DFT results

triclinic Au3AgO4 (P1) was studied in SOGGA (remark: doubtful: it includes the strain energy of another functional's geometry), where its energy relative to the P-1 ordering with 46% unlike pairs equals 3.132 meV atom⁻¹.